First-principles data

| Crystal | System | Functional | Remark | Core-level Hf 4f7/2 binding energy (from the vacuum level of the adsorbate-free surface, calibrated to one measured line) [eV] |
|---|---|---|---|---|
| aminated m-HfO2(001) (3.8 μ-NH2 nm⁻², 3.8 μ-OH nm⁻²) | surface Hf atom (bonded to 5 O and N, and to O of the adsorbate; 1.2 Å below the adsorbate-free surface's top heavy atom) beside intact adsorbed acetylacetone (enol), coverage 0.95 per nm² | r2SCAN ΔSCF on r2SCAN+rVV10 geometries | its lab check passed, but had no case like this; the surface is metastable, as it has a lower form; its calibration, in a metal, may not carry over; at best metastable, as a reacted form is lower; less sure for a transition metal in a compound | 20.76 |